Calculated properties

According to DFT-PBEsol, Au5Zn2Al2 (0 0 1) [C2/m] (film thickness 10.4 Å) has a calculated band gap of 0.0 eV. According to DFT-r2SCAN, V2Co [I4/mcm] has a density of 7.181 g/cm³, a mean distance to the nearest neighbour of 2.401 Å, a lattice constant a of 5.625 Å, a lattice constant c of 4.701 Å and a mean distance from V to its 15 nearest neighbours of 2.768 Å. At the TM level, neutral interstitial H in ordered Hf2Sn0.5Ge0.5 [P4/mcc] (24 atoms per supercell, pure elements as reference) (remark: doubtful: it includes the strain energy of another functional's geometry) shows a formation energy of -1.1 eV. At the DFT-HSE06 level, a neutral Ge vacancy (4-fold site) in LaPtGe2 [P21/m] (32-atom simulation cell) shows a density of states within about 0.4 eV of the Fermi level of 0.348 states/eV per atom. According to PET-MAD-S 1.6 (machine-learned potential), ordered Cd0.5Zn0.5S (0 1 0) [Cm] (film thickness 9.8 Å) has a surface energy of 0.5 J/m2. At the DFT-HSE06 level, ordered InAs0.25Sb0.75 [I-42m] shows a calculated band gap of 0.2 eV. According to HSE03, CoPtZn2 (1 1 0) [Fm-3m] (film thickness 4.2 Å) has a work function of 4.4 eV. At the DFT-PBEsol level, AgCu2Al5 [Cm] shows a density of states within about 0.4 eV of the Fermi level of 0.284 states/eV per atom. At the DFT (LDA) level, the (110) surface of rutile MgF2 [P42/mnm] (16.4 Å film) shows an ionization potential of 9.2 eV. According to r²SCAN+rVV10, TaNiGa (10-10) [P-62m] (film thickness 21.7 Å) has a density of states within about 0.2 eV of the Fermi level of 0.572 states/eV per atom. At the r²SCAN+D3(BJ)-ATM level, Ag substituting for Pd (11-fold site) in VPd5As [P4/mmm] (1 out of 20) shows a density of states within about 0.4 eV of the Fermi level of 0.524 states/eV per atom, a spin polarisation near the Fermi level of 53.65 %, a net spin moment of the cell of 8.935 μB and a largest spin moment on one atom of 2.171 μB. According to HISS+SOC, AuBi (1 1 0) [Fm-3m] (film thickness 14.4 Å) has a calculated band gap of 0.0 eV. According to SG4, Ti4AuInN2 [P-6m2] has a density of states within about 0.4 eV of the Fermi level of 0.530 states/eV per atom. According to vdW-DF2, Ga5As3Te3 [Pmm2] has a density of states within about 0.4 eV of the Fermi level of 0.078 states/eV per atom. At the DFT-r2SCAN level, a neutral H interstitial in Sr2AgBi [Fm-3m] (32-atom cell, from the pure elements) shows a formation energy of 0.5 eV. According to DFT-HSE06, SrSbO3 [R3] has an electron effective mass of 0.93 m_e.